{"compound": "Pd2TeSe6(11-20) slab", "space_group": "P-31m", "system": "6.7 Å thick", "method": "SevenNet-l3i5 (machine-learned potential)", "surface energy [J/m2]": 0.02}
{"compound": "Zr2Ta3Ir(10-10) slab", "space_group": "P63/mmc", "system": "4.8 Å thick", "method": "GGA-PBEsol", "surface energy [J/m2]": 2.58}
{"compound": "K2CdO2(010) slab", "space_group": "Pbcn", "system": "9.2 Å thick", "method": "LDA", "surface energy [J/m2]": 0.73}
{"compound": "LaCu2F6(110) slab", "space_group": "C2/m", "system": "11.1 Å thick", "method": "PET-OMat-S (machine-learned potential)", "surface energy [J/m2]": 0.28}